lanthanum nickel arsenide (LaNiAs2) [P4/nmm] (+1% biaxial strain in the (001) plane) was studied in SCAN+rVV10, where its density of states within about 0.2 eV of the Fermi level equals 0.694 states/eV per atom.

As measured, UAsTe (I4/mmm) has an ordered moment of 1.29 μB (for U, neutron diffraction). UAsTe [I4/mmm] was studied in PBEsol+SOC (remark: doubtful), where its density of states within about 0.2 eV of the Fermi level equals 1.863 states/eV per atom, its largest spin moment on one atom equals 1.405 μB and its largest orbital moment on one atom, in size equals 2.148 μB.